Calculated properties

| Crystal | Symmetry | Case | Functional | Result |
|---|---|---|---|---|
| hexagonal Al2ScN3 | P63mc | C-for-N substitution (C_{N}) (next to 3 Al and 1 Sc), 16.7% C-doped | r²SCAN | lattice constant a 3.241 Å; lattice constant c 15.89 Å; mean distance from the doped site to its 4 nearest neighbours 2.096 Å; change in volume per atom 3.122 % |
| orthorhombic NiIrGeSi (010) surface | Pmc21 | 11.8-Å-thick slab | GGA-PBEsol | surface energy 2.74 J/m² |